First-principles data

Q: What does r2SCAN+U shifted to the HSE06 gap give for CrTi(PO4)2 (P1)?
A: The computed offset of the absorption onset above the band gap is 0.01 eV, the threshold energy for direct absorption of 10 per micrometer is 1.63 eV, the direct absorption coefficient at 589 nm is 0.79 per μm and the photovoltaic efficiency limit of a 0.5 μm film from direct optical transitions is 21.6 %.

Q: What does r²SCAN give for BaMgAgAs2 (I-4m2)?
A: The number of electrons in occupied 4p states per As atom is 4.5 and the centre of gravity of the occupied As 4p states with respect to the Fermi energy is -2.24 eV.

Task: estimate the r2SCAN+U result for Lu2Co(SO4)2(TeO3)2 (P-1).
Answer: elastic modulus c11 137 GPa, elastic modulus c12 31.0 GPa, elastic modulus c13 39.7 GPa, elastic modulus c22 75.4 GPa, elastic modulus c23 24.8 GPa and elastic modulus c33 61.3 GPa

Q: What does GW (G₀W₀@r2SCAN) give for scandium fluoride (ScF3) (P6/mmm)?
A: The computed bandgap energy is 11.68 eV.